First-principles data

r²SCAN predicts that cubic Cu$_6$InY$_{12}$ [Im$\bar{3}$, cubic] has a colour CIELAB (L*) of 78, a colour CIELAB (a*) of 1, a colour CIELAB (b*) of 2 and a colour CIELAB (C*) of 2.
r²SCAN predicts that orthorhombic CaIr$_5$Zn$_7$ [Imm2, orthorhombic] has a colour CIELAB (L*) of 80, a colour CIELAB (a*) of -2, a colour CIELAB (b*) of 5 and a colour CIELAB (C*) of 5.
r²SCAN predicts that tetragonal Hf$_2$InRh$_2$ [P4/mbm, tetragonal] has a colour CIELAB (L*) of 75, a colour CIELAB (a*) of -3, a colour CIELAB (b*) of 1 and a colour CIELAB (C*) of 3.
r²SCAN predicts that tetragonal AgF$_2$O$_2$Sr$_2$ [I4/mmm, tetragonal] has a colour CIELAB (L*) of 47, a colour CIELAB (a*) of 43, a colour CIELAB (b*) of 40 and a colour CIELAB (C*) of 58.
r²SCAN gives orthorhombic Mg$_2$RuZn [Imm2, orthorhombic] a colour CIELAB (L*) of 72, a colour CIELAB (a*) of 4, a colour CIELAB (b*) of 0.00 and a colour CIELAB (C*) of 4.
r²SCAN+rVV10 predicts that Y4AlSe3 [Cmmm] has a colour CIELAB (L*) of 68, a colour CIELAB (a*) of 3, a colour CIELAB (b*) of 5 and a colour CIELAB (C*) of 6.
r²SCAN predicts that Y4PtGa3 [Pmm2] has a colour CIELAB (L*) of 75, a colour CIELAB (a*) of 0.00, a colour CIELAB (b*) of 12 and a colour CIELAB (C*) of 12.
r²SCAN predicts that rhombohedral CuNi [R$\bar{3}$m, rhombohedral] has a colour CIELAB (L*) of 85, a colour CIELAB (a*) of 2, a colour CIELAB (b*) of 3 and a colour CIELAB (C*) of 4.
r²SCAN predicts that monoclinic GaPtZn$_2$ [C2/m, monoclinic] has a colour CIELAB (L*) of 77, a colour CIELAB (a*) of 0.00, a colour CIELAB (b*) of -2 and a colour CIELAB (C*) of 2.
r²SCAN predicts that orthorhombic GeMgPt [Pnma, orthorhombic] has a colour CIELAB (L*) of 77, a colour CIELAB (a*) of 5, a colour CIELAB (b*) of 1 and a colour CIELAB (C*) of 5.
r²SCAN predicts that tetragonal PPd$_5$Zn [P4/mmm, tetragonal] has a colour CIELAB (L*) of 82, a colour CIELAB (a*) of 0.00, a colour CIELAB (b*) of 1 and a colour CIELAB (C*) of 1.
r²SCAN predicts that tetragonal CrTiW$_6$ [P4/mmm, tetragonal] has a colour CIELAB (L*) of 80, a colour CIELAB (a*) of 2, a colour CIELAB (b*) of 1 and a colour CIELAB (C*) of 2.